We ran PBEsol on ordered YTe0.5S0.5 (space group #160) and found that its V/N is 24.0 Å3/atom.
When a neutral Sc vacancy in Sc2MoO6 (space group #136) (36-atom cell) is calculated with r²SCAN+D3(BJ), the net spin magnetic moment per cell is 1 Bohr magnetons and the largest atomic spin magnetic moment is 0.924 Bohr magnetons.